Task: estimate the r2SCAN+rVV10 result for monoclinic C6H8O5 in P2/c, No. 13.
Answer: calculated band gap 3.05 eV

Task: estimate the r2SCAN meta-GGA result for monoclinic iron nickel germanide (Fe2Ni6Ge) in C2/m, No. 12.
Answer: calculated band gap 0.00 eV